Calculated properties

We ran r2SCAN on CrFeO6Te in P-421m, #113 and found that its formation energy per atom is -1.7 eV per atom.

When ZrAl2 in Cmmm is calculated with r2SCAN, the r2SCAN plasma frequency is 3.77 eV, the line resistivity at 8 nm linewidth and 300 K (square cross-section, r2SCAN) is 30.0 μΩ cm, the electron-phonon resistivity at 77 K in the Ziman approximation is 1.66 μΩ cm, the Drude relaxation time at room temperature (r2SCAN) is 22.1 fs, the r2SCAN phonon-limited TCR at room temperature is 0.389 % per K and the r2SCAN electrical resistivity anisotropy ratio (max/min) is 1.79.

When LaNb3O12Sr3 in R3, #146 is calculated with r2SCAN, the D_calc is 5.71 g/cm³, the energy relative to competing phases is 5 meV/atom and the cohesive energy of the solid is 6.58 eV per atom.

When Si2TeSe in R-3m is calculated with Meep, on r2SCAN, the wire-grid polarisation extinction ratio for 248 nm light is 14.5 dB and the wire-grid polarizer transmittance at 248 nm is 44 %.

We ran r2SCAN on the (110) facet of Mn3Pd7 in C2/m, #12 and found that its workfunction is 4.6 eV.

We ran r2SCAN on the (20-1) surface of FeCo4Al in C2/m and found that its surface energy is 2.4 J m⁻².

We ran r2SCAN+U on Al3VO6 in R3 (remark: without LO-TO splitting) and found that its top zone-centre optical mode is 740 cm^-1.

We ran r2SCAN on orthorhombic LaLuO3 and found that its elastic shear modulus is 75 GPa and its Young modulus is 193 GPa.

When Au3Pd5 in Cmmm, #65 is calculated with r2SCAN, the net magnetization is 0.0 μ_B/atom.

When Cs2F12Ga3Li in R-3m, #166 is calculated with r2SCAN0 (remark: without LO-TO splitting), the top zone-centre optical mode is 621 cm^-1.

When CuGaGeS4 in I-4, #82 is calculated with r2SCAN, the average volume per atom is 20 Å³ per atom.

We ran a fit to the RPA's screening (on r2SCAN's bands) on Ca3O6W in P21/c, #14 and found that its inverse screening radius is 1.41 Å⁻¹.

When CuPdS2 in Pmna, #53 is calculated with Boltzmann equation in r2SCAN, the mode-averaged phonon linewidth normalized by frequency at room temperature with the r2SCAN meta-GGA is 0.8 %.

We ran r2SCAN on the (101) facet of BaGe5 in Imma, #74 (remark: perhaps lowered by a distortion) and found that its surface energy is 0.4 J m⁻².

We ran r2SCAN on Hf3Co4Zn in R-3m and found that its net magnetization is 0.3 μ_B/atom.

When Y2Pd5Au5 in C2/m is calculated with r2SCAN, the D_calc is 13.32 g/cm³, the energy relative to competing phases is 30 meV/atom, the cohesive energy of the solid is 4.43 eV per atom and the DOS(E_F) is 0.28 per eV per atom.

We ran PBEsol on SrSb3O6 in R-3 and found that its average volume per atom is 15 Å³ per atom.

We ran HSEsol on AlCdSbTe in Cc, #9 (remark: without LO-TO splitting) and found that its top zone-centre optical mode is 338 cm^-1.

When NiSc in Pm-3m, #221 is calculated with r2SCAN, for the best-conducting or the mean polarisation (remark: above a zero of ε1 at 2.03 eV that is too damped to count), the lowest plasmon resonance energy (max-conductivity or avg. polarization) is 13.35 eV.

We ran r2SCAN+rVV10 on the (0001) facet of CsHoTe2 in R-3m, #166 and found that its surface energy is 0.5 J m⁻².

When the (001) facet of AgAlCl4 in I-4, #82 is calculated with r2SCAN, the surface energy is 0.1 J m⁻².

We ran r2SCAN on ScRhTe in F-43m (temperature: 600, carriers: electrons, doping: 19) and found that its longitudinal elastic constant supplied to AMSET is 190 GPa.

We ran r2SCAN on Y2Rh3In in P-3m1 and found that its elastic shear modulus is 46 GPa and its Young modulus is 124 GPa.

We ran Meep, on r2SCAN on CTlZr2 in P63/mmc, #194 and found that its wire-grid polarisation extinction ratio for 365 nm light is 25.8 dB and its wire-grid polarizer transmittance at 365 nm is 65 %.